[EAM (force field)] NiPd7Cu2Ag2 [P1]: transverse elastic wave velocity in the polycrystal = 1.985 km/s, Debye temperature from elastic wave velocities = 274.1 K